Computed values

intermediate of the gas-phase ligand exchange Ru(C2H5)Cp(CO)2 + AlCl3 → Ru(C2H5)Cl(CO)2 + AlCpCl2, singlet, both breaking and forming bonds present by ωB97X-D3(BJ) -> relative entropy at 298 K and 1 bar (vs. separated reactants) -180.4 J/(mol K), d(Ru–Cl) of the additional bond between the reactants 2.52 Å, MBO(Ru–Cl) for the additional bond between reactants 1 and 2 0.42, Hirshfeld fragment charge (first reactant) 0.09 e
reactant complex of the gas-phase reaction Ti(N(CH3)2)4 + C6H5OH → Ti(OC6H5)(N(CH3)2)3 + HN(CH3)2, singlet; second reactant: a molecular model of a phenolic hydroxyl; surface modeled: an oxidised carbon mask, or a resist by ωB97X-D3(BJ) -> relative entropy at 298 K and 1 bar (vs. separated reactants) -181.3 J/(mol K), Hirshfeld fragment charge (first reactant) 0.10 e
reactant complex of the gas-phase protolysis Si(CH3)3(N(CH3)2) + HCOOH → Si(CH3)2(N(CH3)2)(OCHO) + CH4, 2S+1 = 1 by ωB97X-D3(BJ) -> relative entropy at 298 K and 1 bar (vs. separated reactants) -165.9 J/(mol K), d(N–H) of the additional bond between the reactants 1.66 Å, MBO(N–H) for the additional bond between reactants 1 and 2 0.15, Hirshfeld fragment charge (first reactant) 0.14 e
intermediate of the gas-phase ligand exchange Ir(EtCp)(chd) + AlCl3 → Ir(chd)Cl + Al(EtCp)Cl2, singlet, with both the old and the new bonds; chd: 1,3-cyclohexadiene by ωB97X-D3(BJ) -> relative entropy at 298 K and 1 bar (vs. separated reactants) -187.3 J/(mol K), d(Ir–Cl) of the additional bond between the reactants 2.53 Å, MBO(Ir–Cl) for the additional bond between reactants 1 and 2 0.31, Hirshfeld fragment charge (first reactant) 0.10 e
the product complex of the gas-phase abstraction MoOF4 + CH3 → MoOF3 + CH3F, doublet by ωB97X-D3(BJ) -> relative entropy at 298 K and 1 bar (vs. separated reactants) -108.9 J/(mol K), Hirshfeld fragment charge (first reactant) -0.26 e, excess of spin-up over spin-down electrons on the first reactant's atoms 1.00
the reactant complex of the gas-phase oxidative addition Ru(dmbd)(CO)2 + HCl → RuH(dmbd)Cl(CO)2, singlet; dmbd: 2,3-dimethylbutadiene by ωB97X-D3(BJ) -> relative entropy at 298 K and 1 bar (vs. separated reactants) -134.0 J/(mol K), Hirshfeld fragment charge (first reactant) -0.17 e
reactant complex of the gas-phase protolysis Ir(MeCp)(chd) + HCl → Ir(chd)Cl + MeCpH, singlet; MeCpH: 1-methylcyclopentadiene, chd: 1,3-cyclohexadiene by ωB97X-D3(BJ) -> relative entropy at 298 K and 1 bar (vs. separated reactants) -131.3 J/(mol K), Hirshfeld fragment charge (first reactant) 0.06 e
the reactant complex of the gas-phase ligand exchange MoO2I2 + AlCl3 → MoO2ClI + AlCl2I, singlet by ωB97X-D3(BJ) -> relative entropy at 298 K and 1 bar (vs. separated reactants) -171.5 J/(mol K), d(O–Al) of the additional bond between the reactants 1.85 Å, MBO(O–Al) for the additional bond between reactants 1 and 2 0.65, Hirshfeld fragment charge (first reactant) 0.22 e
reaction intermediate of ScCl₃ + AlH₃ → ScHCl₂ + AlH₂Cl (ligand exchange, gas phase), singlet, both breaking and forming bonds present by ωB97X-D3(BJ) -> relative entropy at 298 K and 1 bar (vs. separated reactants) -138.2 J/(mol K), d(Sc–Al) of the additional bond between the reactants 3.02 Å, MBO(Sc–Al) for the additional bond between reactants 1 and 2 0.21, Hirshfeld fragment charge (first reactant) 0.03 e
HCl···Si(NH₂)₄ reactant complex on the gas-phase pathway to NH₃ + SiCl(NH₂)₃, singlet; second reactant: a molecular model of an amino group; surface modeled: silicon nitride by ωB97X-D3(BJ) -> relative entropy at 298 K and 1 bar (vs. separated reactants) -122.8 J/(mol K), Hirshfeld fragment charge (first reactant) -0.17 e
post-reaction complex for the gas-phase silyl transfer MoOF₄ + SiH₄ → MoO(SiH₃)F₃ + HF, 2S+1 = 1 by ωB97X-D3(BJ) -> relative entropy at 298 K and 1 bar (vs. separated reactants) -103.5 J/(mol K), Hirshfeld fragment charge (first reactant) -0.23 e
reaction intermediate of MoOF₄ + AlH(CH₃)₂ → MoH(O)F₃ + Al(CH₃)₂F (ligand exchange, gas phase), singlet, both breaking and forming bonds present by ωB97X-D3(BJ) (ωB97X-V for some structures) -> relative entropy at 298 K and 1 bar (vs. separated reactants) -165.2 J/(mol K)